Simulation summary

formula  system  theory  bond length from Cr to the ligand's carboxyl O [Å]  bond length from Cr to the ligand's amine N [Å]  bond length from Cr to hydroxide [Å]  shortest bond length from Cr to water [Å]  longest bond length from Cr to water [Å]
aqueous [Cr(C2H4NO2)(OH)(H2O)3]⁺  octahedral, quartet, ligand bound by 1 amine N and 1 carboxyl O; ligand, in any protonation state: glycinate  B3LYP-D4/C-PCM with no outer waters  1.986  2.061  1.881  2.037  2.066